{"compound": "AgNiCoAl", "space_group": "Pmmm, no. 47", "method": "HSE03", "remark": "doubtful: it relaxed to a cell whose proportions differ from the given one's by over 8%", "V/N [Å^3/atom]": 13.6}
{"compound": "Pb5Sn3S2Se4Te2", "space_group": "I4/mmm, no. 139", "method": "PET-MAD-S 1.6 (machine-learned potential)", "V/N [Å^3/atom]": 29.6}
{"compound": "PtCoNi2Si2", "space_group": "P4mm", "method": "vdW-DF-C09", "V/N [Å^3/atom]": 12.0}
{"compound": "ordered Zr2PtPdAl0.5Ga1.5", "space_group": "Imm2, no. 44", "method": "PET-OMAD-S (machine-learned potential)", "V/N [Å^3/atom]": 16.8}